Q: What does r2SCAN give for tetragonal MgSc2Rh in P4mm, tetragonal (at 6 GPa) (remark: without LO-TO splitting)?
A: The highest zone-center phonon frequency is 322 cm⁻¹.

Task: estimate the HSE06 result for hexagonal Ti4SbN2S in P-6m2, hexagonal (on the lattice of Ti4AsN2S).
Answer: density of states within about 0.2 eV of the Fermi level 0.245 states/eV per atom